CdY2Ag (Fm-3m) was studied in DFT (LDA), where its minimum optical phonon frequency ω_min at the Γ point (imaginary modes negative) equals 65.66 cm-1.
Within rev-vdW-DF2, COSe (R3m) is found to have a minimum optical phonon frequency ω_min at the Γ point (imaginary modes negative) of 85.35 cm-1.
Within PET-MAD-S 1.6 (machine-learned potential), ordered Mg0.25Cd0.25Zn0.5O (R3m) is found to have a minimum optical phonon frequency ω_min at the Γ point (imaginary modes negative) of 44.85 cm-1, a κl,avg (300 K) of 17.34 W/m·K, an in-plane (⊥ c) lattice thermal conductivity at 300 K of 22.52 W/m·K, a c-axis lattice thermal conductivity at 300 K of 6.994 W/m·K and a κl,avg (300 K, no isotope scattering) of 18.67 W/m·K.
Within HSE06+D3(BJ), HfZrPtS6 (P3m1) is found to have a minimum optical phonon frequency ω_min at the Γ point (imaginary modes negative) of 29.34 cm-1.
InGa2BSb4 (Pm) (+1% biaxial strain in the (001) plane) was studied in MACE-MPA-0 (machine-learned potential), where its minimum optical phonon frequency ω_min at the Γ point (imaginary modes negative) equals 37.47 cm-1.
Within PET-OMat-S (machine-learned potential), Ti3ZnC (Pm-3m) is found to have a minimum optical phonon frequency ω_min at the Γ point (imaginary modes negative) of 159.3 cm-1.
Within DFT-PBEsol, La3Se2SF3 (R32) is found to have a minimum optical phonon frequency ω_min at the Γ point (imaginary modes negative) of 94.04 cm-1.
Hf3MnO (Pm-3m) was studied in DFT-PBEsol, where its minimum optical phonon frequency ω_min at the Γ point (imaginary modes negative) equals 105.4 cm-1.
Within AM05, YPd2Sn (Fm-3m) (at 5 GPa) is found to have a minimum optical phonon frequency ω_min at the Γ point (imaginary modes negative) of 80.61 cm-1.
Within MACE-MPA-0 (machine-learned potential), YAg (P63/mmc) is found to have a minimum optical phonon frequency ω_min at the Γ point (imaginary modes negative) of 82.82 cm-1.
Within PET-MAD-S 1.6 (machine-learned potential), ordered LaW2Si0.5Ge1.5C (I4mm) (under uniaxial strain of +0.8% in the [110] direction) is found to have a minimum optical phonon frequency ω_min at the Γ point (imaginary modes negative) of 86.89 cm-1.
Within DFT-r2SCAN, Sr2SeH2 (I4/mmm) (+2.25% shear deformation between [110] and [001]) is found to have a minimum optical phonon frequency ω_min at the Γ point (imaginary modes negative) of 94.03 cm-1, a mean clamped-ion dielectric constant of 4.556 and a directionally averaged long-wavelength refractive index of 2.134.
NiAgCu3 (Imm2) (+3% (001) biaxial strain, out-of-plane dimension fixed) was studied in EAM (force field), where its minimum optical phonon frequency ω_min at the Γ point (imaginary modes negative) equals 79.14 cm-1.
Within DFT-PBEsol, Cs2CaCd2Se4 (C2/m) (biaxially strained by -2% in the (010) plane) is found to have a minimum optical phonon frequency ω_min at the Γ point (imaginary modes negative) of 46.13 cm-1, a mean clamped-ion dielectric constant of 5.545 and a directionally averaged long-wavelength refractive index of 2.355.
Within PET-MAD-S 1.6+D3(BJ) (machine-learned potential), ZnI2 (zinc iodide) (P-3m1) is found to have a minimum optical phonon frequency ω_min at the Γ point (imaginary modes negative) of 57.64 cm-1.
Li3WO3F3 (R3) was studied in PET-OMat-S+D3(BJ) (machine-learned potential), where its minimum optical phonon frequency ω_min at the Γ point (imaginary modes negative) equals 139.6 cm-1.